Simulation summary

At the r2SCAN+rVV10 level, the reaction W-O + NH3 → W-NH2 + H-O of one molecule with one W-O bond in WO3 glass (at one 1.69 Å bond picked as typical, with the attacked W bonded to 6 O, and the leaving O to 1 W, before the molecule comes) (remark: a learned potential made the glass; its cells are open ones, with large voids) shows a Bader charge on W at the site of attack of 2.97 e and an AIM charge on the departing oxygen atom of -0.80 e.